crystal  space group  system  method  remark  result
AlNb2C MAX phase  P63/mmc  point defect Sn_Al, on 1 of 8 sublattice sites  BEEF-vdW  -  average DOS within approximately ±0.4 eV of the Fermi level 0.378 states/eV per atom
brownmillerite Al2Ca2O5  -  point defect Se_Al (4-fold site), on 1 of 8 sublattice sites  r2SCAN  -  total spin moment ms of the cell 1 μ_B; maximum site-projected spin moment 0.226 μ_B
Fe7Nb6  R-3m  point defect Hf_Nb (8-fold site), 16.7% Hf doping  PBEsol  -  average DOS within approximately ±0.4 eV of the Fermi level 1.157 states/eV per atom; spin polarization around the Fermi energy -4.31 %; total spin moment ms of the cell 7.569 μ_B; maximum site-projected spin moment 1.468 μ_B
PdPt6La2B  R-3m  -  r2SCAN  -  lattice parameter a 5.613 Å; lattice constant c 20.63 Å
CdNaK2F6  I4/m  -  HISS  doubtful: the average over energy may be far from the value at the Fermi level itself, and can even change the other way  average DOS within approximately ±0.2 eV of the Fermi level 0.837 states/eV per atom
InZnZr2  Pmmm  -  WC  without LO-TO splitting  maximum zone-center phonon frequency (no LO-TO splitting) 208 cm-1
TeO3  R-3c  point defect Ca_Te, on 1 of 8 sublattice sites  r²SCAN+D3(BJ)  doubtful: it includes the strain energy of another functional's geometry  energy of substitution 3.52 eV
Ti8Si  I4/mmm  (100) facet, 8.6 Å slab  N12  -  average DOS within approximately ±0.2 eV of the Fermi level 1.379 states/eV per atom
HfMoFe4  F-43m  -  r2SCAN  -  average DOS within approximately ±0.4 eV of the Fermi level 0.764 states/eV per atom; spin polarization around the Fermi energy 40.65 %; maximum site-projected spin moment 2.587 μ_B
InAg6Sb  P4/mmm  point defect Au_Ag (next to 8 Ag, 2 In and 2 Sb), on 1 of 24 sublattice sites  PBEsol  -  energy of substitution -0.12 eV
RhIr2Cr  I4/mmm  point defect Rh_Cr⁰, supercell size: 32 atoms, reference: pure elements  r2SCAN  -  ΔEf 0.37 eV
Ga4AlP3Sb2  Cm  (010) surface, 6.1 Å film  r²SCAN+SOC  doubtful: it includes the strain energy of another functional's geometry  surface energy γ 0.75 J/m2
TaRu2In  P4/mmm  -  PET-MAD-S 1.6 (machine-learned potential)  -  isotropic shear modulus μ (Hill approximation) 96.34 GPa; Hill-averaged Young's modulus 246.6 GPa; C11 353.4 GPa; C12 148.4 GPa; C13 102.2 GPa; C33 284.9 GPa
ZnCaBa  P4/nmm  (101) facet, 11.1 Å slab  PBEsol  doubtful  average DOS within approximately ±0.2 eV of the Fermi level 1.115 states/eV per atom
InS  R-3m  ultrathin sheet, layer count 3  LDA  -  conduction-band effective mass 0.19 m0
AgAsO3  R-3  -  r2SCAN  -  calculated band gap Eg 0.81 eV
Cu9Ag  C2/m  (100) facet, 8.1 Å slab  r2SCAN  doubtful  average DOS within approximately ±0.2 eV of the Fermi level 0.359 states/eV per atom
In3Pd2  P-3m1  -  PBEsol  -  average DOS within approximately ±0.4 eV of the Fermi level 0.276 states/eV per atom
Bi2In3Ca  C2/c  (001) facet, 17.9 Å slab  HSE12  doubtful: the cells may differ in a second way, such as a distortion that only some of them made, so their differences needn't come from the stated change  average DOS within approximately ±0.2 eV of the Fermi level 0.341 states/eV per atom
NaK3H4S4  P1  -  G0W0+BSE  -  median photon energy of the optical transitions 8.537 eV
SrMg2Rh2  I4/mmm  Pb substituting for Mg, 1 in 10  SOGGA  -  average DOS within approximately ±0.4 eV of the Fermi level 0.461 states/eV per atom
AuTeH  P-1  point defect V_Au⁰ (2-fold site), supercell size: 36 atoms, reference: pure elements  HSE06+D3(BJ)  doubtful: it includes the strain energy of another functional's geometry  ΔEf 0.92 eV
In3Ru2Sc3  P-62m  point defect Ga_In, on 1 of 9 sublattice sites  r2SCAN  -  energy of substitution -0.05 eV
Zn2MgSSe2  I-4m2  (100) facet, 6.0 Å slab  PBEsol  -  surface energy γ 0.49 J/m2
Pd6Y2B  R-3m  (0001) facet, 9.3 Å slab  HSE12s  -  average DOS within approximately ±0.2 eV of the Fermi level 0.402 states/eV per atom
Y2Sb  I4/mmm  (100) facet, 8.7 Å slab  HSE06  -  average DOS within approximately ±0.2 eV of the Fermi level 0.960 states/eV per atom
Hf2TeSe7  Pm  -  HSE06  -  calculated band gap Eg 0.00 eV
EuSeS  Cm  -  PBEsol  -  magnetization M 2.00 μ_B/atom
Al4CrHf  Pmma  point defect N_i⁰, 24-site supercell  r2SCAN  -  average DOS within approximately ±0.4 eV of the Fermi level 0.395 states/eV per atom; spin polarization around the Fermi energy -21.92 %; total spin moment ms of the cell 6.018 μ_B; maximum site-projected spin moment 1.733 μ_B
Ga2InBaGe  C2  (100) facet, 7.2 Å slab  HSE06  doubtful: it includes the strain energy of another functional's geometry  surface energy γ 0.47 J/m2
Hg2Zn2S3Se  Pm  -  HSE06  -  lattice parameter a 7.025 Å; lattice constant b 4.055 Å; lattice constant c 7.044 Å
Ga4In4PSb7  Pm  -  r2SCAN  -  lattice parameter a 6.260 Å; lattice constant b 4.426 Å; lattice constant c 17.68 Å